Computed values

Formula & Case & Method & Remark & Packing density with the lowest energy per molecule among 3.72, 4.46 and 5.58 [molecules/nm²] \\
\hline
bare Cu(110) & ordered monolayer of the amine C8H19N (R-NH2 → RNH2*, R = octyl) & rev-vdW-DF2 & this kind of calculation missed its lab check & 3.72 \\